Simulation summary

Compound  Symmetry  Functional  Bulk modulus [GPa]
Gd3MnGaS7  P6_3  r²SCAN  62